Cu2CdSnTe4 (I-42m), holes by HSE06 + spin-orbit coupling -> highest power factor over relaxation time (with a coefficient of at least 100 microvolt per K, 600 K) 15 ×10¹⁰ W/(m K² s), highest power factor over relaxation time (with a coefficient of at least 100 microvolt per K, 900 K) 31 ×10¹⁰ W/(m K² s)
Ba3CaIr2O9 (P-3m1) by DFT-r2SCAN -> formation energy -2.20 eV/atom
C12H24Br2CaN6O7 (C2) by r2SCAN+rVV10 and r2SCAN -> elastic constant (C44) 6.3 GPa, elastic constant (C55) 7.3 GPa, elastic constant (C66) 8.4 GPa, elastic constant (C15) -5.7 GPa, elastic constant (C25) -1.0 GPa, elastic constant (C35) -3.3 GPa
VB2O4 (C2/c) by r2SCAN+U -> energy above hull 0.0 meV/atom, density 4.04 g/cm³
brucite Mg(OH)2, negative charge carriers (e⁻) by HSE06 + spin-orbit coupling -> Seebeck coefficient at 600 K (doping 1e+18 per cm³) -481 μV/K, Seebeck coefficient at 600 K (doping 1e+19 per cm³) -286 μV/K, Seebeck coefficient at 600 K (doping 1e+20 per cm³) -115 μV/K
BiTe (P-3m1), at 300 K by r2SCAN+rVV10 -> cubic forces at classical thermal displacements percent of harmonic 21, four phonon percent of heat carrying phonons scattering 12, tunnelling percent of conductivity 8
Ta2V3Si (P6_3/mmc) by DFT-r2SCAN -> rms displacement along one axis at 298 K (Ta) 0.063 Å, rms displacement along one axis at 298 K (V) 0.068 Å, rms displacement along one axis at 298 K (Si) 0.072 Å
Ca6SnO8 (Fm-3m) by DFT-r2SCAN -> mean on site force constant (Ca) 146 N/m, mean on site force constant (Sn) 409 N/m, mean on site force constant (O) 146 N/m
YBr3 (R-3), electrons by r2SCAN + spin-orbit coupling -> Seebeck coefficient at 300 K (doping 1e+18 per cm³) -732 μV/K, Seebeck coefficient at 300 K (doping 1e+19 per cm³) -533 μV/K, Seebeck coefficient at 300 K (doping 1e+20 per cm³) -335 μV/K, Seebeck coefficient at 300 K (doping 1e+21 per cm³) -141 μV/K
B (Pnnm), at 300 K by DFT-r2SCAN -> lattice thermal conductivity (a) 57 W/(m K), lattice thermal conductivity (b) 36 W/(m K), lattice thermal conductivity (c) 26 W/(m K); vs experimental value: B (phase not stated): thermal conductivity 28.6 W/(m K) (polycrystal, 293 K); B (rhombic): thermal conductivity 27.4 W/(m K) (298 K)
PtTiO4 (I4_1md), p-type carriers by r2SCAN + spin-orbit coupling (remark: The undoped crystal's own electrons and holes change the coefficient by 10 μV/K or more up to 10¹⁹ per cm³ at 900 K, and the second set's often at heavier doping and lower temperature too. Those values hang on the gap, and on giving electrons and holes the same relaxation time. r2SCAN usually makes a gap too narrow. HSE06 gives these bands a gap of 2.34 eV) -> highest power factor over relaxation time (300 K) 11 ×10¹⁰ W/(m K² s), highest power factor over relaxation time (600 K) 21 ×10¹⁰ W/(m K² s), highest power factor over relaxation time (900 K) 26 ×10¹⁰ W/(m K² s)
SrPtSb (P-6m2) by PBEsol + spin-orbit coupling -> resistivity rise at 300 K 0.34 % per K, resistivity at 77 K 6.1 μΩ cm, resistivity of 8nm wire along best of three axes at 300 K 30 μΩ cm, current weighted mean free path at 300 K 5.8 nm, Drude lifetime at 300 K 8.1 fs, electronic thermal conductivity by Wiedemann Franz at 300 K 26 W/(m K)